DFT results

With DD-RSH-CAM, we obtain for Na on Li's site in ferroelectric LiTaO3 [R3c] (remark: this charge state isn't settled) a distance from the Na atom to its nearest neighbour, O (charge +4) of 2.12 Å, a displacement of the Na atom from the lattice site (charge +4) of 1.12 Å, a distance from the Na atom to its nearest neighbour, O (charge +3) of 2.12 Å, a displacement of the Na atom from the lattice site (charge +3) of 0.88 Å, a distance from the Na atom to its nearest neighbour, O (charge 0) of 2.17 Å and a displacement of the Na atom from the lattice site (charge 0) of 0.12 Å.
With CCSD(T)//ωB97X-D3(BJ), we obtain for H⁺ fragment ion production via e⁻ + HOCH<sub>2</sub>CH<sub>2</sub>OH → HOCH<sub>2</sub>CH<sub>2</sub>O + H⁺ + 2e⁻ in the gas phase (parent molecule: ethylene glycol) a thermochemical threshold energy at 0 K of 18.08 eV.
With r²SCAN+rVV10, we obtain for an isolated slab with 5 metal-atom layers built from bulk P21/c HfO<sub>2</sub> in the (-111) orientation (44 Å² surface cell, 6 H<sub>2</sub>O added to each of the top and bottom faces) (remark: not checked against measurements) a mean bond length in cation layer 1 (counted from the surface, mean of both faces) of 2.132 Å, a mean bond length in cation layer 2 (counted from the surface, mean of both faces) of 2.124 Å and a mean bond length in cation layer 3 (counted from the surface, mean of both faces) of 2.125 Å.
Calculations on a hole-induced peroxide defect (self-trapped holes, net charge +2) in amorphous In-Ga-Zn oxide of atomic ratio In:Ga:Zn = 3:1:1 (on atoms up to a few Å from a valence-band-edge O atom initially bound to Zn at 1.88 and 1.97 Å and to In at 2.09 Å) with DD-PBE0 (remark: a learned potential made the glass; not checked against measurements, and a related check on crystals missed; one site in one model) yield a transition level below conduction band (+2/0) of 1.95 eV and a transition level above valence band (+2/0) of 1.13 eV.
Calculations on the reaction [CH3O3S]* + Ru(EtCp)2 → EtCp* + [CH3O3S]Ru(EtCp) (Ru(EtCp)2 = bis(ethylcyclopentadienyl)ruthenium) at a full inhibitor layer of methanesulfonic acid (bound by MeSO3H + OH* → CH3SO3* + H2O; 0.7 per nm²) on methylated a-SiO<sub>2</sub> representing SiOCH, with surface densities of 2.8 nm⁻² for Si-CH<sub>3</sub> and 1.4 nm⁻² for OH (surface cell area 1.45 nm²) with optB88-vdW//r²SCAN+rVV10 (remark: not checked against measurements; one patch of a glass that a learned potential made; the slab may have a lower form) yield a reaction energy (from the separated reactants to the adsorbed products) of 1.65 eV and a reaction energy (from the separated reactants to the separated products) of 2.30 eV.
Calculations on an F atom (bonded to Mo; one of 4 alike) of intact adsorbed MoF6 on clean surface of InGaZnO<sub>4</sub> in the amorphous phase (surface coverage 0.86 nm⁻²) with HSE06 ΔSCF on r²SCAN+rVV10 geometries (remark: its lab check passed, but had no case like this; one small patch, and a learned potential made the glass; partly dissociated, with a bond stretched by over 18%; a bond of the surface opens; less sure, as electrons probably drifted into a level that the hole pulls down) yield a core-level F 1s binding energy (from the vacuum level of the adsorbate-free surface, calibrated to one measured line) of 691.22 eV.
Calculations on the aqueous reaction H2O + H16Si10 (SMILES [SiH2]1[SiH]2[SiH2][SiH]3[SiH2][SiH]1[SiH2][SiH]([SiH2]2)[SiH2]3) → H18OSi10 (SMILES O[SiH]1[SiH2][SiH]2[SiH2][SiH]([SiH3])[SiH2][SiH]([SiH2]1)[SiH2]2) (undissociated molecules at 1 mol/L in pure water, no explicit solvent) with ωB97M-V/C-PCM//B3LYP-D4 (remark: checked against only a few measurements) yield a Gibbs energy of reaction at 25 °C of -22.0 kJ/mol.
With harmonic transition-state theory on RPBE//rev-vdW-DF2, we obtain for the reaction Ru(EtCp)(dmpd)* + O* → Ru(dmpd)* + cyclo[C(CH2CH3)(O)CHCHCHCH]* on Ru(10-15) (dmpd: 2,4-dimethylpentadienyl) (remark: the saddle is only one stage's, and another may be higher; a lower path, on which other bonds change too, may exist; the barrier may be far too high, as the path may not begin at the reactant's lowest pose; DFT didn't follow the whole path) a log10 of the forward rate constant in s⁻¹ (200 °C, per site at unit coverages) of -20.4, a log10 of the forward rate constant in s⁻¹ (300 °C, per site at unit coverages) of -14.6, a log10 of the forward rate constant in s⁻¹ (400 °C, per site at unit coverages) of -10.6 and a log10 of the backward rate constant in s⁻¹ (300 °C, per site at unit coverages) of -11.9.
With transition-state theory on rev-vdW-DF2//r²SCAN+rVV10, we obtain for the reaction [C2H5O]* + Hf(NMe2)4 → NMe2* + [C2H5O]Hf(NMe2)3 (Hf(NMe2)4 = tetrakis(dimethylamido)hafnium) at a full inhibitor layer of ethanol (bound by EtOH → C2H5O* + ½ H2; 5.9 per nm²) on bare Mo(110) (1.54 nm² cell, gas at 10 Pa) (remark: not checked against measurements; an unconfirmed saddle; the separated products may be too high; with estimated vibrations) a log10 of the net rate per site in s⁻¹, ignoring competing reactions (150 °C) of -28.8, a log10 of the net rate per site in s⁻¹, ignoring competing reactions (250 °C) of -24.5 and a log10 of the net rate per site in s⁻¹, ignoring competing reactions (350 °C) of -21.5.
With PBEsol ΔSCF on r²SCAN+rVV10 geometries, we obtain for a surface Si atom (bonded to 3 Si, and to F of the adsorbate; 0.3 Å below the adsorbate-free surface's top heavy atom) beside reacted SiMe3F (split into C3H9Si (on Si) and F (on Si)) on bare Si(100), with buckled dimers (p(2×2)) (coverage 0.85 per nm²) (remark: its lab check passed, but had no case like this; other products may be lower) a core-level Si 2p3/2 binding energy (from the vacuum level of the adsorbate-free surface, calibrated to one measured line) of 105.27 eV and a core-level Si 2p3/2 binding-energy shift (relative to the substrate's own line) of 0.93 eV.
With rev-vdW-DF2//r²SCAN+rVV10, we obtain for the reaction C2H3O2* + H* → CH4 + CO2* at a full inhibitor layer of acetic acid (bound by AcOH + NH2* → C2H3O2* + NH3; 4.3 per nm²) on amorphous Si<sub>3</sub>N<sub>4</sub> surface with 4.3 NH<sub>2</sub> nm⁻² and 4.3 NH nm⁻² (surface cell area 1.16 nm²) (remark: r2SCAN+rVV10 missed its lab check on layers' densities and losses; its edge-sharing tetrahedra may be unusually reactive; one patch of a glass that a learned potential made; the slab has a lower form) an activation barrier of 3.59 eV, a reaction energy (to the adsorbed products) of 0.24 eV, a reaction energy (to the separated products) of 0.34 eV and a desorption energy of the gaseous product of 0.10 eV.
With r²SCAN+rVV10, we obtain for the B<sub>2</sub>H<sub>6</sub>/C54-TiSi<sub>2</sub>(001) adsorption system with a bare substrate (undissociated, 0.64 molecules/nm²) (remark: the thin slab distorts; the surface is metastable, as it has a lower form; at best metastable, as a reacted form is lower in r2SCAN+rVV10) a net Bader charge on the adsorbate of -0.19 e and a work function change on adsorption of -0.09 eV.
With r²SCAN with semicore states, we obtain for a Zn atom (bonded to 4 O at 1.90 to 2.02 Å) in amorphous In-Ga-Zn oxide (In:Ga:Zn = 3:1:2) (defect-free, quenched sample 2) (remark: such values missed their lab check; a learned potential made the glass; the sign means little, as η is near 1) a quadrupole coupling C_Q of ⁶⁷Zn of 15.5 MHz.
With r²SCAN with a full core hole, we obtain for an O atom (neighbours In at 2.05 Å (which has 5 O), In at 2.09 Å (5 O), In at 2.17 Å (5 O); 2.78 Å from the defect) at an O vacancy (charge +2; the missing O was bonded to 4 In; nearest metals In at 2.1 Å, In at 2.2 Å, In at 2.9 Å, In at 3.0 Å and In at 3.9 Å) in In<sub>2</sub>O<sub>3</sub> in the amorphous state (broadening width 1 eV, energies corrected to reproduce the experimental peak in ZnO) (remark: not checked against measurements; a learned potential made the glass) a peak cross-section of the O K-edge absorption (1st of 4 peaks) of 1.20 Mb, a peak cross-section of the O K-edge absorption (2nd of 4 peaks) of 0.77 Mb, a peak cross-section of the O K-edge absorption (3rd of 4 peaks) of 0.44 Mb and a peak cross-section of the O K-edge absorption (4th of 4 peaks) of 0.43 Mb.
With GGA-PBEsol, we obtain for an adsorbed Pd atom on Si-terminated PdSi(011) (MnP type) (bulk-truncated surface, most stable termination) (remark: not checked against measurements; this ideal face wouldn't be stable in equilibrium) an effective formation energy (against the bulk, stoichiometric crystal at 300 °C) of 1.22 eV.
Calculations on a 4-atom W cluster on Ir(111) (lowest form found, unreacted with the surface) with RPBE (remark: the same calculation in r2SCAN+rVV10 missed its lab check) yield a binding energy per atom against isolated adatoms (positive if bound) of 0.19 eV, an energy to detach one atom as an isolated adatom of 0.12 eV, an energy per atom relative to the bulk metal of 1.34 eV, a binding energy per atom against free atoms (positive if bound) of 6.32 eV and an energy to split into adsorbed clusters of 2 and 2 atoms of 1.38 eV.
Calculations on the reaction O-H* + MoOF4 → O-MoOF3* + HF at a full inhibitor layer of aniline (bound by aniline + OH* → C6H6N* + H2O; 4.5 per nm²), less one molecule per cell, on non-crystalline Al<sub>2</sub>O<sub>3</sub> with 7.2 surface OH groups per square nanometer (1.11 nm² surface unit cell, gas-phase pressure of 10 Pa) with transition-state theory on optB88-vdW//r²SCAN+rVV10 (remark: not checked against measurements; a higher saddle may lie on the way; one patch of a glass that a learned potential made; other bonds change too; the slab has a lower form; with estimated vibrations) yield a log10 of the net rate per site in s⁻¹, ignoring competing reactions (250 °C) of -4.4, a log10 of the net rate per site in s⁻¹, ignoring competing reactions (400 °C) of -3.6 and a log10 of the net rate per site in s⁻¹, ignoring competing reactions (550 °C) of -3.1.
Calculations on an O atom (bonded to 1 In and 2 Ga; 3.91 Å from the defect) at interstitial H (charge +1; as a hydroxyl; nearest metals Ga at 2.5 Å, Zn at 2.5 Å, In at 3.0 Å, Ga at 3.4 Å and In at 3.4 Å) in a-InGaZnO (In:Ga:Zn = 1:4:1) with LAK on r²SCAN geometries (remark: such values missed their lab check; a learned potential made the glass) yield a quadrupole coupling C_Q of ¹⁷O of 5.65 MHz.
Calculations on interstitial Cl (2.3 Å into the amorphous HfO2 from the electrode's outer plane; nearest its centre are Cl at 0.0 Å, Ti at 2.4 Å and Hf at 2.6 Å) in a stack of amorphous HfO<sub>2</sub> sandwiched between TiN(001) electrodes with 5.2 additional O atoms/nm² with PBEsol on r²SCAN geometries (remark: atoms' shifts narrowly missed their lab check; one small model of the interface; the stack has a lower, rebuilt form; includes a wider rearrangement of the stack) yield an initial-state O 1s binding-energy shift caused by the defect (one atom 3.1 Å from the defect's centre, the higher in value of 2 sorts there) of -0.05 eV, an initial-state N 1s binding-energy shift caused by the defect (one atom 3.2 Å from the defect's centre, the 3rd highest in value of 3 sorts there) of -0.14 eV, an initial-state N 1s binding-energy shift caused by the defect (one atom 3.2 Å from the defect's centre, the 2nd highest in value of 3 sorts there) of -0.01 eV, an initial-state N 1s binding-energy shift caused by the defect (one atom 3.2 Å from the defect's centre, the highest in value of 3 sorts there) of 0.06 eV, an initial-state N 1s binding-energy shift caused by the defect (one atom 3.3 Å from the defect's centre) of -0.05 eV and an initial-state O 1s binding-energy shift caused by the defect (mean over 2 atoms 3.3 Å from the defect's centre, the lower in value of 2 sorts there) of -0.01 eV.
With HSE06 hybrid DFT, we obtain for B on C's site in 3C-SiC [F-43m] (3C polytype, charge +1, spin 1, about C3v symmetry, nucleus: C with 4 Si at 1.87 to 1.89 Å, 3.08 Å from the atom with the most spin, mean of 3 alike) (remark: the ground state is unsure) a principal ¹³C hyperfine value (smallest in size) of -0.27 MHz, a principal ¹³C hyperfine value (middle in size) of -0.42 MHz, a principal ¹³C hyperfine value (largest in size) of 4.56 MHz and a core-polarization part of the isotropic ¹³C hyperfine coupling of -1.81 MHz.
With B2GP-PLYP-D3(BJ)//ωB97X-D3(BJ), we obtain for gaseous Ru(CO)3(CNMe) (name: tricarbonyl(methyl isocyanide)ruthenium) (remark: not checked against measurements) an adiabatic ionization energy of 7.00 eV, a vertical electron affinity of 0.77 eV, an adiabatic electron affinity of 1.35 eV and an anion vertical detachment energy of 2.10 eV.
Calculations on polar orthorhombic (Pca21) HfO<sub>2</sub> with Ni on 9.38% of the cation sites and compensating vacancies on 4.69% of the O sites (cell and ions relaxed to zero stress, single Hf<sub>29</sub>Ni<sub>3</sub>O<sub>61</sub> SQS cell, single-domain state, 1 along the long axis, 3 along P measured from the fluorite phase) with GGA-PBEsol (remark: not checked against measurements; the gap is narrow, which makes responses unsure) yield an elastic constant C44 of 64 GPa, an elastic constant C55 of 71 GPa and an elastic constant C66 of 88 GPa.
Calculations on a Si dangling bond (backed by three Si) near the interface of HfSiO4 on Si(001) (0.6 Å into the Si from interface 1, the upper (001) face of Si against HfSiO4, total charge 0, reaction: Si• + HF → Si-F + H) with r²SCAN + harmonic transition-state theory (remark: one path at one site in one model; the released atom ends up bonded, not free; more than one step, with one saddle converged; only H's modes are counted; no tunnelling; not checked against measurements) yield a kinetic isotope effect on the forward rate, hydrogen over deuterium (at 125 °C) of 4.1, a kinetic isotope effect on the forward rate, hydrogen over deuterium (at 400 °C) of 2.4, a kinetic isotope effect on the reverse rate, hydrogen over deuterium (at 125 °C) of 1.1 and a kinetic isotope effect on the reverse rate, hydrogen over deuterium (at 400 °C) of 1.3.
Calculations on OH incorporated substitutionally on the selenium sublattice of a free-standing InSe monolayer with r²SCAN+rVV10+SOC (remark: such values missed their lab check) yield a transition level above valence band (+1/0) of 1.43 eV, a transition level below conduction band (+1/0) of 0.62 eV, a transition level relative to the vacuum level (+1/0) of -4.81 eV, a transition level above valence band (0/-1) of 1.71 eV, a transition level below conduction band (0/-1) of 0.34 eV and a transition level relative to the vacuum level (0/-1) of -4.53 eV.